Within DFT (r2SCAN), tetragonal Rh2Ru (I4/mmm) is found to have a shear modulus of 185 GPa and a Young's modulus of 459 GPa.
orthorhombic Hf2CsTe6 (Immm) was studied in r²SCAN+rVV10, where its volume equals 33 Å³ per atom.
orthorhombic Y2CaS4 (Pnma) was studied in r²SCAN+rVV10, where its net magnetic moment equals 0.0 μB per atom.
Within DFT (r2SCAN), monoclinic AlYCaSiO6 (Pc) is found to have an electronic permittivity by r2SCAN of 3.72.
Within DFT (r2SCAN), Mg2ZnS3 (Cc) is found to have a net magnetic moment of 0.0 μB per atom.
orthorhombic Hf3YN4 (Cmmm) (spin-orbit: if heavy) was studied in the bands' velocities (r²SCAN, with PBEsol's spin-orbit correction), where its plasma energy in r2SCAN, with any correction for spin-orbit coupling equals 7.19 eV.
monoclinic TiCuAg2O4 (P2/m) was studied in r²SCAN+U, where its free path beyond which half of the heat is carried at 300 K by the Boltzmann equation in r2SCAN+U equals 15.3 nm and its share of the heat-carrying phonons' scattering that is by four-phonon collisions at 300 K by the Boltzmann equation in r2SCAN+U equals 20.0 %.
cubic Be5Fe(311) (F-43m) was studied in DFT (r2SCAN), where its surface energy equals 2.2 J/m².
double perovskite barium magnesium tungstate (Fm-3m) (temperature: 300) was studied in Boltzmann equation in the hybrid HSE06, where its mean lattice thermal conductivity at 300 K by the Boltzmann equation in HSE06 equals 6.59 W/(m K), its lattice thermal conductivity in its worst direction at 300 K by the Boltzmann equation in HSE06 equals 6.59 W/(m K), its ratio of the best direction's lattice thermal conductivity to the worst's at 300 K by the Boltzmann equation in HSE06 equals 1.00, its mean width of the phonons, as a share of their frequency, at 300 K by the Boltzmann equation in HSE06 equals 1.83 % and its share of the lattice thermal conductivity that is tunnelling between modes at 300 K by the Boltzmann equation in HSE06 equals 5.20 %.
Within r²SCAN+rVV10, hexagonal W5N6(11-22) (P6_3/mcm) is found to have a surface energy of 3.1 J/m².
Within DFT (r2SCAN), the (110) surface of galena (lead sulphide) is found to have a surface energy of 0.3 J/m².
orthorhombic GaPtSm (Pnma) was studied in DFT (r2SCAN) (remark: 4f moments left out), where its net magnetic moment equals 0.0 μB per atom.
Within DFT (r2SCAN), rhombohedral scandium chromite (R3c) is found to have a formation energy of -3.1 eV per atom.
Within the bands' velocities (r²SCAN, with PBEsol's spin-orbit correction), AuSb (P63/mmc) (spin-orbit: if heavy) is found to have a plasma energy in r2SCAN of 7.26 eV.
rhombohedral Nb3Ta4 (R-3m) was studied in r²SCAN+D4, where its bulk modulus equals 193 GPa.
Within DFT (r2SCAN), tetragonal Ga2InY2 (P4/mbm) is found to have a density of 6.27 g/cm³, an energy above competing phases of -30 meV/atom, a cohesive energy of 4.02 eV/atom and a states at Fermi level of 0.57 per eV per atom.
Within DFT (r2SCAN), pseudowollastonite-type barium metagermanate is found to have a bulk modulus of 63 GPa.
rhombohedral ordered MgSe0.5S0.5 (R-3m) was studied in r²SCANh, where its computed band gap equals 3.2 eV.
orthorhombic Hf4NaN5 (Immm) was studied in DFT (r2SCAN), where its volume equals 12 Å³ per atom.
Within strained cells' stresses (r²SCAN), alpha-gallia (R-3c) is found to have a longitudinal modulus, as AMSET was given it of 373 GPa.
Within DFT (r2SCAN), orthorhombic IrCa2O5(100) (Pnma) (remark: perhaps lowered by a distortion) is found to have a surface energy of 0.8 J/m².
ZnTe (F-43m) was studied in Boltzmann equation in the hybrid HSE06, where its share of the lattice thermal conductivity that is tunnelling between modes at 300 K by the Boltzmann equation in HSE06 equals 0.68 %, its ratio of the best direction's lattice thermal conductivity to the worst's at 300 K by the Boltzmann equation in HSE06 equals 1.00, its lattice thermal conductivity in its worst direction at 300 K by the Boltzmann equation in HSE06 equals 17.35 W/(m K), its mean width of the phonons, as a share of their frequency, in HSE06 at 300 K equals 1.0 % and its mean lattice thermal conductivity at 300 K by the Boltzmann equation in HSE06 equals 17.35 W/(m K). Measurements on it find a thermal conductivity of 0.18 W/(cm K) (300 K, lattice part).
Within DFT (r2SCAN), orthorhombic Mn2Cu3Sr4O4Se4 (Ibam) is found to have a density of 5.83 g/cm³, an energy above competing phases of 38 meV/atom, a cohesive energy of 4.60 eV/atom and a states at Fermi level of 0.06 per eV per atom.
tetragonal silicon dioxide (I-42d) was studied in HSE06 with spin-orbit coupling, on the junction's k-mesh, where its computed band gap of the junction's crystal, with spin-orbit coupling equals 7.71 eV.
tetragonal Co2ZrSi2 (I4/mmm) was studied in DFT (r2SCAN), where its rise of the highest Raman-active line for 1% of linear compression equals 28.2 cm⁻¹.
Within DFT (r2SCAN), rhombohedral Sc2GeS (R-3m) is found to have a resistivity at 300 K of a square wire 8 nm wide in r2SCAN, with any correction for spin-orbit coupling of 61.1 μΩ cm, a Drude lifetime of the electrons at 300 K in r2SCAN, with any correction for spin-orbit coupling of 23.2 fs, a phonon-limited resistivity at 77 K by Ziman's formula in r2SCAN, with any correction for spin-orbit coupling of 2.65 μΩ cm, a plasma energy in r2SCAN, with any correction for spin-orbit coupling of 2.86 eV, a rise of the phonon-limited resistivity with temperature at 300 K of 0.390 % per K and a ratio of the highest to the lowest resistivity by direction in r2SCAN, with any correction for spin-orbit coupling of 1.21.
Within strained cells' stresses (r²SCAN), orthorhombic TiGeO4 (Cmmm) is found to have a longitudinal modulus, as AMSET was given it of 419 GPa.
monoclinic Mo2CuO7 (P2/c) was studied in r²SCAN+U, where its largest atomic moment equals 0.76 μB, its magnetisation equals 0.00 T and its lead of parallel spins over the best other order equals -7 meV per magnetic atom.
Within DFT (r2SCAN), tetragonal Ti6ON2 (P4_2/mnm) is found to have a net magnetic moment of 0.0 μB per atom.
Within hybrid DFT (HSE06), tetragonal SnCa3Te4 (P4/mmm) is found to have a computed least direct gap of 1.00 eV, a density of 4.78 g/cm³ and an energy above competing phases of 10 meV/atom.
Within DFT (r2SCAN), Sr2Cu6As5 (I4/mmm) is found to have a volume of 18 Å³ per atom.
hexagonal Al3Ir (P6_3/mmc) was studied in DFT (r2SCAN), where its volume equals 15 Å³ per atom.